Simulation summary

formula	symmetry	case	method	remark	result
hydroxylated hexagonal La2O3(0001), with 10.0 OH per nm²	-	surface O atom (bonded to 3 La, and to Al of the adsorbate; 0.3 Å below the adsorbate-free surface's top heavy atom) beside the adsorbed product of the step O-H* + AlMe3 → O-AlMe2* + CH4, coverage 0.83 per nm²	HSE06 ΔSCF on r2SCAN+rVV10 geometries	its lab check passed, but had no case like this; one of several forms of this termination; the surface is metastable, as it has a lower form; the substrate's O line converged slowly; the product may have lower forms; a little less sure, as it converged slowly	binding energy offset of the oxygen 1s photoemission peak from the substrate's own peak 0.50 eV
H_i in the interfacial region of HfO2 on Ge(001)	-	0.4 Å into the Ge from interface 2, the lower (001) face of Ge against HfO2, bonded to 1 O at charge +1, bonded to 1 O at charge -1	TASK	one site in one model; one charge is only metastable; its rebonding leaves an atom further out short of a bond; its depth differs with its charge; the same calculation in HSE06 missed its lab check	thermodynamic transition level ε(+1/0) relative to the Ge valence band maximum 2.56 eV
reactant complex of the gas-phase reaction Ti(N(CH3)2)4 + cyclo[NHSiH2NHSiH2] → Ti(NHSiH2NHSiH2N(CH3)2)(N(CH3)2)3	-	singlet; second reactant: a molecular model of a silazane ring of two Si; surface modeled: silicon nitride	r2SCAN-D4//ωB97X-D3(BJ)	not checked against measurements; a structure keeps a stray imaginary mode	ΔH_298 with respect to the isolated reactants -32.0 kJ/mol
periclase (magnesium oxide)	-	B_Mg–N_O complex, charge -2, atom: B with 1 N at 1.34 Å and 4 Mg at 2.50 to 2.51 Å, part of the defect	HSE06 ΔSCF on r2SCAN geometries	such values missed their lab check, which had only other elements	B 1s core-level shift with respect to B_Mg in the +1 charge state -6.59 eV
α-cristobalite SiO2(101) with 4.9 Q³ silanols/nm²	-	C atom (in C13H17HfO; bonded to H, 2 C and Hf; one of 8 alike) of the adsorbed product of the step O-H* + Hf(MeCp)2Me(OMe) → O-Hf(MeCp)2(OMe)* + CH4, at a coverage of 0.61/nm²	PBEsol ΔSCF on r2SCAN+rVV10 geometries	not checked against measurements; the product may have lower forms	core-level C 1s binding-energy shift (relative to C bonded to H, 2 C and Hf in gaseous Hf(MeCp)2Me(OMe), a mean over 4 such atoms) 0.30 eV
pristine Ru(0001)	-	Cl atom (bonded to Hf, and to Ru of the surface; one of 2 alike) of intact adsorbed HfCp2Cl2, at a coverage of 0.99/nm²	PBEsol ΔSCF on r2SCAN+rVV10 geometries	its lab check passed, but had no case like this; partly dissociated, with a bond stretched by over 18%	BE(Cl 2p3/2) relative to the Fermi edge with single-line experimental calibration 198.83 eV
(Ca, Hf) co-substituted perovskite BaTiO3 (2 Ca on Ba sites and 2 Hf on Ti sites per 8 formula units)	-	one special quasirandom structure, relaxed to σ = 0, space group Cm, pseudocubic a ≤ b ≤ c, single-domain, T = 0 K, constant strain	DFT-LDA	the same calculation in r2SCAN+rVV10 missed its lab check; functionals disagree over twofold along one direction; the cell is polar, so this may be a frozen ferroelectric's response	smallest principal static dielectric constant εs,min 25.2; principal static dielectric constant ε2 (ε1 ≤ ε2 ≤ ε3) 137; ε_static (largest eigenvalue) 142
one Si atom on free-standing monolayer h-BN with a four-atom hole (one N and its three neighbours) whose 6 rim atoms each carry one H	-	-	r2SCAN+rVV10	r2SCAN+rVV10 missed the one such barrier measured	TS energy for crossing the sheet (free-atom reference) 0.35 eV; ETS for crossing the sheet vs an adatom on the pristine sheet 1.10 eV
amorphous SiOₓ with x = 1.75 (modelled as Si40O70)	-	reaction Si-Si + HBr → Si-Br + H-Si of one molecule with one Si-Si bond, at one 2.3 Å bond picked for a low product, with the attacked Si bonded to 3 O and 1 Si, and the leaving Si to 3 O and 1 Si at angles of 110°, 110° and 111° to the bond	transition-state theory on r2SCAN+rVV10	not checked against measurements; the glass is a bond-switching model; other bonds change too; may be several orders of magnitude too high; no tunnelling or back reaction	log10 of the rate constant in s⁻¹ from the pre-reaction complex at 25 °C -6.6; log10 of the number of reactions per bond per second at 25 °C when equilibrated with the gas at 1 bar -34.1
HZO	Pc, monoclinic	Si_Hf–Si_Hf complex, polar orthorhombic phase, Hf and Zr in alternate (001) planes, charge +1, spin 1/2, about C1 symmetry, nucleus: Zr with 7 O at 2.09 to 2.29 Å, 3.7 Å from the atom with the most spin	DD-PBE0 on HSE06 geometries	a lower, rearranged state exists; the isotropic part is numerically unsure by about 3 MHz; the isotropic part lacks core polarization	⁹¹Zr isotropic hyperfine coupling constant 2.46 MHz
amorphous InGaZnO4 with a low mass density of 5.53 g cm⁻³	-	Ga atom (bonded to 4 O; 2.91 Å from the defect) at an O vacancy with one H 2.7 Å away (charge -1; as H on metal; the missing O was bonded to 1 Ga and 2 Zn; the metals nearest to the vacant site are Ga at 1.4 Å, Zn at 1.8 Å, Ga at 2.9 Å, Zn at 3.4 Å and Ga at 3.7 Å)	LAK on r2SCAN geometries	such values missed their lab check; a learned potential made the glass; metals trap two of the electrons, and in HSE06 such forms are almost never as stable as charge +1	⁷¹Ga quadrupole coupling constant (C_Q) -8.6 MHz
m-hafnium oxide	-	Nb_Hf–N_i complex, lowest formation energy configuration for each q	DD-r2SCAN	the pair may not be bound; the supercell may bias an open shell's anisotropy; not checked against measurements	slope of defect formation energy vs. (001) biaxial tensile strain, charge state +3, Fermi level at VBM -21 meV/%; strain derivative of the defect formation energy under uniaxial tension along [100], charge state +3, Fermi level at the VBM 83 meV/%
gaseous AsH2(NEtMe)	-	name: (ethylmethylamino)arsine	binary-encounter-Bethe (BEB) theory on Hartree-Fock orbitals with an ωB97M-V threshold	this method missed its lab check	maximum total electron-impact ionization cross section 15.0 Å²
4H-SiC	P63mc	Mo on Si's site, 4H polytype, charge +1, spin 1/2, on the quasi-cubic site of Si, about Cs symmetry, nucleus: Si with 4 C at 1.88 to 1.90 Å, 3.18 Å from the atom with the most spin, mean of 6 alike	HSE06 hybrid DFT	the isotropic part lacks core polarization	²⁹Si a_iso -36.7 MHz; axial component b of the ²⁹Si hyperfine tensor (A∥ = a + 2b) -2.71 MHz
Sc in place of one Si atom 3.1 Å below the Ni-terminated δ-Ni2Si(100) surface	-	axes b < a < c	BEEF-vdW on rescaled rev-vdW-DF2 geometries	the same calculation in rev-vdW-DF2 missed its lab check on pure metals; the clean slab may be magnetic; run without spin, though it may be magnetic; metastable, as a structure with a displaced host atom lies lower	substitutional energy of Sc at the Si site (μ_Sc and μ_Si from the pure solids) 0.72 eV
gallium on the arsenic site near the interface of Al2O3 on cation-terminated In0.5Ga0.5As(001)	-	in the In0.5Ga0.5As slab, 0.7 Å away from its lower cation-terminated (001) boundary with Al2O3 (interface no. 2), bonded neighbours 2 Ga and 2 In	TASK	one site in one model; includes a wider rearrangement of the stack; the defect moves or rebonds away from this site; not converged with the cell's size; the same calculation in HSE06 missed its lab check	defect effective U parameter centered on charge state +1 -0.37 eV